DFT results

La4Rh2Ag (Cc); DFT-r2SCAN; La 5d projected DOS at the Fermi level (states/eV per La atom) 0.98; La 4f projected DOS at the Fermi level (states/eV per La atom) 0.095; Rh 4d projected DOS at the Fermi level (states/eV per Rh atom) 0.25; Ag 4d projected DOS at the Fermi level (states/eV per Ag atom) 0.044
ZnTaTi<sub>2</sub> (P4/mmm); DFT-r2SCAN; Ti 3d projected DOS at the Fermi level (states/eV per Ti atom) 1.16; Ta 5d projected DOS at the Fermi level (states/eV per Ta atom) 1.04; Zn 3d projected DOS at the Fermi level (states/eV per Zn atom) 0.015
La2PtCu3 (Pmm2); DFT-r2SCAN; La 5d projected DOS at the Fermi level (states/eV per La atom) 1.16; La 4f projected DOS at the Fermi level (states/eV per La atom) 0.11; Pt 5d projected DOS at the Fermi level (states/eV per Pt atom) 0.18; Cu 3d projected DOS at the Fermi level (states/eV per Cu atom) 0.087
Al<sub>2</sub>AgSc<sub>3</sub> (P4/mmm); DFT-r2SCAN; Sc 3d projected DOS at the Fermi level (states/eV per Sc atom) 1.00; Ag 4d projected DOS at the Fermi level (states/eV per Ag atom) 0.11; Al 3p projected DOS at the Fermi level (states/eV per Al atom) 0.21
Al<sub>5</sub>TiZr<sub>6</sub> (Immm); DFT-r2SCAN; Zr 4d projected DOS at the Fermi level (states/eV per Zr atom) 0.92; Ti 3d projected DOS at the Fermi level (states/eV per Ti atom) 0.97; Al 3p projected DOS at the Fermi level (states/eV per Al atom) 0.23
RhOsLa<sub>4</sub>Cl<sub>2</sub> (P2/m); r2SCAN+rVV10; La 5d projected DOS at the Fermi level (states/eV per La atom) 0.54; La 4f projected DOS at the Fermi level (states/eV per La atom) 0.039; Os 5d projected DOS at the Fermi level (states/eV per Os atom) 0.079; Rh 4d projected DOS at the Fermi level (states/eV per Rh atom) 0.058; Cl 3p projected DOS at the Fermi level (states/eV per Cl atom) 0.038
La6CoRh2Au (R3); DFT-r2SCAN; La 5d projected DOS at the Fermi level (states/eV per La atom) 0.91; La 4f projected DOS at the Fermi level (states/eV per La atom) 0.093; Co 3d projected DOS at the Fermi level (states/eV per Co atom) 0.42; Rh 4d projected DOS at the Fermi level (states/eV per Rh atom) 0.20; Au 5d projected DOS at the Fermi level (states/eV per Au atom) 0.062
LaIr4Si2 (P42/mnm); DFT-r2SCAN; La 5d projected DOS at the Fermi level (states/eV per La atom) 0.19; La 4f projected DOS at the Fermi level (states/eV per La atom) 0.053; Ir 5d projected DOS at the Fermi level (states/eV per Ir atom) 0.57; Si 3p projected DOS at the Fermi level (states/eV per Si atom) 0.17
Bi<sub>2</sub>Rh<sub>2</sub>Mg (Pmmn); DFT-r2SCAN; Rh 4d projected DOS at the Fermi level (states/eV per Rh atom) 0.58; Bi 6s projected DOS at the Fermi level (states/eV per Bi atom) 0.058; Bi 6p projected DOS at the Fermi level (states/eV per Bi atom) 0.36
Pd<sub>3</sub>Zr<sub>2</sub>Mg (P-3m1); DFT-r2SCAN; Zr 4d projected DOS at the Fermi level (states/eV per Zr atom) 1.30; Pd 4d projected DOS at the Fermi level (states/eV per Pd atom) 0.26
InAu<sub>3</sub>Pd<sub>4</sub> (I4/mmm); DFT-r2SCAN; Pd 4d projected DOS at the Fermi level (states/eV per Pd atom) 0.13; Au 5d projected DOS at the Fermi level (states/eV per Au atom) 0.064; In 5s projected DOS at the Fermi level (states/eV per In atom) 0.070; In 5p projected DOS at the Fermi level (states/eV per In atom) 0.21
FrTi3F9 (C2/m); r2SCAN+U; Ti 3d projected DOS at the Fermi level (states/eV per Ti atom) 0.93; F 2p projected DOS at the Fermi level (states/eV per F atom) 0.024
IrLa<sub>2</sub>Ca (R-3m); DFT-r2SCAN; Ca 3d projected DOS at the Fermi level (states/eV per Ca atom) 0.67; La 5d projected DOS at the Fermi level (states/eV per La atom) 0.89; La 4f projected DOS at the Fermi level (states/eV per La atom) 0.070; Ir 5d projected DOS at the Fermi level (states/eV per Ir atom) 0.13
MoGeSi (P4/nmm); DFT-r2SCAN; Mo 4d projected DOS at the Fermi level (states/eV per Mo atom) 0.27; Ge 4s projected DOS at the Fermi level (states/eV per Ge atom) 0.004; Ge 4p projected DOS at the Fermi level (states/eV per Ge atom) 0.041; Si 3p projected DOS at the Fermi level (states/eV per Si atom) 0.026
Ru<sub>2</sub>Sc<sub>2</sub>C<sub>3</sub> (C2/m); DFT-r2SCAN; Sc 3d projected DOS at the Fermi level (states/eV per Sc atom) 0.46; Ru 4d projected DOS at the Fermi level (states/eV per Ru atom) 0.68; C 2p projected DOS at the Fermi level (states/eV per C atom) 0.21
AgBa<sub>2</sub>Ge<sub>3</sub> (Fmmm); DFT-r2SCAN; Ba 5d projected DOS at the Fermi level (states/eV per Ba atom) 0.22; Ag 4d projected DOS at the Fermi level (states/eV per Ag atom) 0.014; Ge 4s projected DOS at the Fermi level (states/eV per Ge atom) 0.011; Ge 4p projected DOS at the Fermi level (states/eV per Ge atom) 0.14